Formula  System  Theory  Remark  Share of the named motion in the band [%]
p(2×2) asymmetric-dimer phase of bare Si(100)  band of the Mo-Cl stretch of Cl bonded to Mo (mixed with the motion of the slab's own bonds; one mode per cell) at the reacting site after the step MoO2Cl2 → MoO2Cl* + Cl*, 1.2 nm² cell  r2SCAN+rVV10  the product may have lower forms; less sure, as it couples to atoms that were held  46
(101)-oriented alpha-cristobalite SiO$_{2}$ with 4.9 Q3 Si-OH surface sites per nm²  band of the Hf-N stretch of N bonded to two C and Hf (mixed with the torsion of CH3 bonded to C; the 3rd highest in wavenumber of 3 such; 2 modes per cell) at the reacting site after the step O-H* + Hf(NEtMe)4 → O-Hf(NEtMe)3* + HNEtMe, 1.6 nm² cell  r2SCAN+rVV10  the product may have lower forms; less sure, as it couples to atoms that were held  29
hydroxylated monoclinic HfO$_{2}$($\bar{1}$11) slab carrying 2.3 bridging and 2.3 terminal OH groups per square nanometer  band of the bend of OH bonded to Hf (one mode per cell) at the reacting site before the step O-H* + SiMe2(NMe2)2 → O-SiMe2(NMe2)* + HNMe2, 1.3 nm² cell  r2SCAN+rVV10  -  78
β-Si$_{3}$N$_{4}$(0001) with 6.0 NH$_{2}$/nm² and 6.0 NH/nm²  band of the rock of CH2 bonded to C and Si (mixed with the bend of NH bonded to two Si; rock of CH2 bonded to two C; the lower in wavenumber of 2 such; one mode per cell) at the reacting site after the step N-H* + Si(nPr)Cl3 → N-Si(nPr)Cl2* + HCl, 1.5 nm² cell  r2SCAN+rVV10  the product may have lower forms; less sure, as it couples to atoms that were held  42
surface-hydroxylated α-Al$_{2}$O$_{3}$(0001) with bridge-bonded OH at an areal density of 15.3 nm⁻²  band of the Hf-Cl stretch of Cl bonded to Hf (one mode per cell) at the reacting site after the step O-H* + O-HfCl3* → (O)2HfCl2* + HCl (earlier: HfCl4 binds at O-H and loses Cl as HCl), 1.4 nm² cell  r2SCAN+rVV10  the product may have lower forms; less sure, as it couples to atoms that were held  62
AlN(0001), with OH on three in four of the top Al atoms and H2O on the rest  band of the bend of OH bonded to Al (mixed with the Al-O stretch of OH bonded to Al; torsion of OH2 bonded to Al; the lower in wavenumber of 2 such; 7 modes per cell), 1.0 nm² cell  r2SCAN+rVV10  the slab has an unscreened polarization field; noisy force constants  57
dimerized Ge(100)-(2×1) slab with one Ge–OH and one Ge–H bond per dimer (all Ge–OH on the same side of the row)  band of the rock of CH3 bonded to N (mixed with the antisymmetric deformation of CH3 bonded to N; the highest in wavenumber of 3 such; 3 modes per cell) at the reacting site after the step O-H* + Hf(NMe2)4 → O-Hf(NMe2)3* + HNMe2, 1.3 nm² cell  r2SCAN+rVV10  the product may have lower forms  65
hydroxylated wurtzite ZnO(0001) (5.6 bridging OH/nm²)  band of the rock of CH3 bonded to Si (mixed with the antisymmetric Si-C stretch of CH3 bonded to Si; the 2nd highest in wavenumber of 3 such; 2 modes per cell) at the reacting site after the step O-H* + SiMe3(NMe2) → O-SiMe3* + HNMe2, 1.1 nm² cell  r2SCAN+rVV10  the slab has an unscreened polarization field; the product may have lower forms  70